Computed values

Formula  Space group  System  Method  Lattice strain perpendicular to the (0001) planes [%]
VTa$_{2}$HfC$_{3}$  R3m  biaxially strained by +2% in the (0001) plane  r2SCAN  -1.672
GeSi7  R-3m  +0.8% biaxial strain in the (0001) plane  r2SCAN  -0.318
AgOsTaO$_{6}$  P312  biaxially strained by +2% in the (0001) plane  r2SCAN  -2.094
Hf3Br2Cl4  P3m1  -2.25% biaxial strain in the (0001) plane  HSE06+D3  0.937
TaHf$_{2}$S$_{5}$Te  P3m1  biaxially strained by -0.8% in the (0001) plane  r2SCAN+D3(BJ)  0.363
Pb6SSe4Te  P3m1  +2.4% biaxial strain in the (0001) plane  HSE06  -2.436
AlGa$_{2}$BP$_{3}$Sb  P3m1  biaxially strained by +0.75% in the (0001) plane  r2SCAN  -0.295
ordered SnTe$_{0.25}$S$_{1.75}$  P3m1  biaxially strained by +1.5% in the (0001) plane  r2SCAN+D3(BJ)  -1.362